With r2SCAN-D4//ωB97X-D3(BJ), we obtain for the gas-phase reaction Mo(CO)5 + SiH(OSiH3)3 → MoH(Si(OSiH3)3)(CO)5 (second reactant: a molecular model of a hydride; surface modeled: silica) (remark: not checked against measurements; the saddle lies below the product; a lower saddle may exist; part of the path wasn't followed, so the barrier may be higher) an enthalpy barrier at 298 K for the singlet channel relative to the free reactants of -77.9 kJ mol⁻¹. Calculations on the ligand redistribution Ti(CH3)Cl3(g) + Al(C2H5)3(g) → Ti(C2H5)Cl3(g) + Al(C2H5)2(CH3)(g) with ωB97M-V//ωB97X-D3(BJ) (remark: not checked against measurements) yield an enthalpy of the singlet transition state for step 1 of 2 relative to the separated reactants at 298 K of 11.0 kJ mol⁻¹. With ωB97M-V//ωB97X-D3(BJ), we obtain for the gas-phase ligand exchange Ru(acac)3 + BH3 → RuH(acac)2 + BH2OC(CH3)(CHC(CH3)(O)) (acac: acetylacetonate) (remark: not checked against measurements) a doublet-path TS enthalpy at 298 K, elementary step 2 of 2, from separated reactants of -19.3 kJ mol⁻¹. Calculations on the gas-phase protolysis Ru(C2H5)Cp(CO)2 + HBr → RuCpBr(CO)2 + C2H6 with ωB97M-V//ωB97X-D3(BJ) (remark: this method missed its lab check on activation energies) yield an enthalpy of the singlet transition state for step 2 of 2 relative to the separated reactants at 298 K of 38.4 kJ mol⁻¹.